Computed values

Q: What does EAM (force field) give for Ag₃Co₃Al [R3m]?
A: The lowest q = 0 optical phonon frequency ν_opt (minus sign if imaginary) is 42.00 cm-1.

Task: estimate the GGA-PBEsol result for Y₃Rh₂Au [P4/mmm].
Answer: lowest q = 0 optical phonon frequency ν_opt (minus sign if imaginary) 53.12 cm-1

Q: What does HSE give for ordered HfCuGe₀.₅Si₀.₅As [P4̄m2]?
A: The lowest q = 0 optical phonon frequency ν_opt (minus sign if imaginary) is 80.20 cm-1.

Q: What does Stillinger-Weber (force field) give for Zn3SeTe2 [Cc]?
A: The lowest q = 0 optical phonon frequency ν_opt (minus sign if imaginary) is 69.71 cm-1.

Q: What does SevenNet-0 (machine-learned potential) give for SrCd₄Ge₃ [P4/mmm]?
A: The lowest q = 0 optical phonon frequency ν_opt (minus sign if imaginary) is 16.92 cm-1.

Task: estimate the MACE-MPA-0 (machine-learned potential) result for Au6GeSO8 [I41/amd].
Answer: lowest q = 0 optical phonon frequency ν_opt (minus sign if imaginary) -70.54 cm-1

Task: estimate the PET-MAD-S 1.6 (machine-learned potential) result for MgAu₂GeSe₄ [I4̄2m].
Answer: lowest q = 0 optical phonon frequency ν_opt (minus sign if imaginary) -38.13 cm-1

Task: estimate the PET-MAD-S 1.6 (machine-learned potential) result for In₅As₃S₃ [Pmm2].
Answer: lowest q = 0 optical phonon frequency ν_opt (minus sign if imaginary) 30.39 cm-1